* amorphous SiO<sub>2</sub> with 4.1 OH per 100 Å² of surface, reaction O-H* + MoCl5 → O-MoCl4* + HCl at a full inhibitor layer of butyltrihydroxysilane (bound by Si(nBu)(OH)3 + H* → SiC4H11O2* + H2O; 2.8 per nm²), 10 Pa gas pressure, 1.45 nm² cell: transition-state theory on HSE06-D3(BJ)//r2SCAN+rVV10 (remark: not checked against measurements; one patch of a glass that a learned potential made; the slab has a lower form; with estimated vibrations) log10 k<sub>fwd</sub> (k<sub>fwd</sub> in s⁻¹, adsorbed reactant) at 400 °C -0.2
* clean W(110) surface, reaction Ta(NtBu)(NMe2)3 → Ta(NtBu)(NMe2)2* + NMe2* (Ta(NtBu)(NMe2)3 = (tert-butylimido)tris(dimethylamido)tantalum) at a full inhibitor layer of butanethiol (bound by BuSH → C4H9* + S* + ½ H2; 2.7 per nm²), less one molecule per cell,, 10 Pa gas pressure, 1.48 nm² cell: transition-state theory on rev-vdW-DF2//r2SCAN+rVV10 (remark: not checked against measurements; a higher saddle may lie on the way; the inhibitors move aside, over an unknown barrier; with estimated vibrations) log10 k<sub>fwd</sub> (k<sub>fwd</sub> in s⁻¹, adsorbed reactant) at 250 °C 11.4
* clean Ru(0001) surface, reaction [C4H9S]* + HfCl4 → Cl* + [C4H9S]HfCl3 at a full inhibitor layer of butanethiol (bound by BuSH → C4H9S* + ½ H2; 5.7 per nm²), less one molecule per cell,, 10 Pa gas pressure, 1.57 nm² cell: transition-state theory on rev-vdW-DF2//r2SCAN+rVV10 (remark: not checked against measurements; from a constrained structure, not a true saddle; the top may be a constrained point on the way into the layer; with estimated vibrations) log10 k<sub>fwd</sub> (k<sub>fwd</sub> in s⁻¹, adsorbed reactant) at 250 °C -0.6
* amorphous Si<sub>3</sub>N<sub>4</sub> film surface with NH<sub>2</sub> and NH site densities of 4.3 and 4.3 nm⁻², respectively, reaction HCOOH → O2CH* + H* (by O-H scission, opening one of the surface's Si-N bonds), 10 Pa gas pressure, 1.16 nm² cell: transition-state theory on HSE06-D3(BJ)//r2SCAN+rVV10 (remark: r2SCAN+rVV10 missed its lab check on sticking probabilities; its edge-sharing tetrahedra may be unusually reactive; one patch of a glass that a learned potential made; the saddle may be that of another motion; the slab has a lower form; with estimated vibrations) log10 k<sub>fwd</sub> (k<sub>fwd</sub> in s⁻¹, adsorbed reactant) at 250 °C 8.9
* amorphous TiO<sub>2</sub> with 4.1 OH per 100 Å² of surface, reaction C6H11* + H2 → C6H12 + H* at a full inhibitor layer of 3-hexyne (bound by hexyne + H* → C6H11*; 2.7 per nm²), 10 Pa gas pressure, 1.46 nm² cell: transition-state theory on HSE06-D3(BJ)//r2SCAN+rVV10 (remark: r2SCAN+rVV10 missed its lab check on layers' densities and losses; one patch of a glass that a learned potential made; with estimated vibrations) log10 k<sub>fwd</sub> (k<sub>fwd</sub> in s⁻¹, adsorbed reactant) at 250 °C -20.6
* bare TiN(100) slab, reaction BuCN → C5H8N* + H* (by C-H scission, with the H going to the surface's N; BuCN = pentanenitrile), 10 Pa gas pressure, 1.16 nm² cell: transition-state theory on optB88-vdW//r2SCAN+rVV10 (remark: r2SCAN+rVV10 missed its lab check on sticking probabilities; with estimated vibrations) log10 k<sub>fwd</sub> (k<sub>fwd</sub> in s⁻¹, adsorbed reactant) at 250 °C 2.0
* amorphous HfO<sub>2</sub> with 6.7 OH per 100 Å² of surface, reaction Hf(OtBu)4 → Hf(OtBu)3* + OtBu* (Hf(OtBu)4 = tetrakis(tert-butoxo)hafnium), 10 Pa gas pressure, 2.39 nm² cell: transition-state theory on rev-vdW-DF2//r2SCAN+rVV10 (remark: this method missed its lab check on sticking probabilities; a higher saddle may lie on the way; an approximate top, which may be no true saddle; one patch of a glass that a learned potential made; with estimated vibrations) log10 k<sub>fwd</sub> (k<sub>fwd</sub> in s⁻¹, adsorbed reactant) at 250 °C 3.1
* clean Mo(110) surface, reaction [C4H9S]* + Mo(MeCp)(CO)2(NO) → [C4H9S]Mo(MeCp)(CO)(NO)* + CO (Mo(MeCp)(CO)2(NO) = dicarbonyl(methylcyclopentadienyl)(nitrosyl)molybdenum) at a full inhibitor layer of butanethiol (bound by BuSH → C4H9S* + ½ H2; 5.9 per nm²), 10 Pa gas pressure, 1.54 nm² cell: transition-state theory on rev-vdW-DF2//r2SCAN+rVV10 (remark: not checked against measurements; from a constrained structure, not a true saddle; with estimated vibrations) log10 k<sub>fwd</sub> (k<sub>fwd</sub> in s⁻¹, adsorbed reactant) at 250 °C -43.1
* clean C54-TiSi<sub>2</sub>(001), reaction MoO2Cl2 → MoO2Cl* + Cl* at a full inhibitor layer of ethanol (bound by EtOH → C2H5O* + H*; 5.1 per nm²), 10 Pa gas pressure, 1.57 nm² cell: transition-state theory on optB88-vdW//r2SCAN+rVV10 (remark: not checked against measurements; from a constrained structure, not a true saddle; the slab has a lower form; the top may be a constrained point on the way into the layer; with estimated vibrations) log10 k<sub>fwd</sub> (k<sub>fwd</sub> in s⁻¹, adsorbed reactant) at 400 °C 9.1
* amorphous Al<sub>2</sub>O<sub>3</sub> with 7.2 OH per 100 Å² of surface, reaction O-[C3H9Si]* + MoO2Cl2 → O-MoOCl2(O[C3H9Si])* at a full inhibitor layer of hexamethyldisilazane (bound by SiMe3(NHSiMe3) + H* → SiC3H9* + SiC3H11N; 2.7 per nm²), 10 Pa gas pressure, 1.11 nm² cell: transition-state theory on HSE06-D3(BJ)//r2SCAN+rVV10 (remark: not checked against measurements; one patch of a glass that a learned potential made; the slab has a lower form; with estimated vibrations) log10 k<sub>fwd</sub> (k<sub>fwd</sub> in s⁻¹, adsorbed reactant) at 400 °C 1.6
* silicon (100) surface, 2×1 dimer reconstruction, with one hydrogen atom on each dimer atom, reaction Si-H* + SiCl4 → Si-SiCl3* + HCl, 10 Pa gas pressure, 1.18 nm² cell: transition-state theory on ωB97M-V//r2SCAN+rVV10 (remark: r2SCAN+rVV10 missed its lab check on sticking probabilities; an upper limit; other bonds change too; with estimated vibrations) log10 k<sub>fwd</sub> (k<sub>fwd</sub> in s⁻¹, adsorbed reactant) at 250 °C -8.6
* clean Cu(111) surface, reaction [C11H19O2]* + Ru(tmm)(CO)3 → [C11H19O2]Ru(tmm)(CO)2* + CO (Ru(tmm)(CO)3 = tricarbonyl(trimethylenemethane)ruthenium) at a full inhibitor layer of 2,2,6,6-tetramethyl-3,5-heptanedione (enol) (bound by Hthd → C11H19O2* + ½ H2; 1.3 per nm²), 10 Pa gas pressure, 1.48 nm² cell: transition-state theory on rev-vdW-DF2//r2SCAN+rVV10 (remark: not checked against measurements; from a constrained structure, not a true saddle; with estimated vibrations) log10 k<sub>fwd</sub> (k<sub>fwd</sub> in s⁻¹, adsorbed reactant) at 250 °C -4.5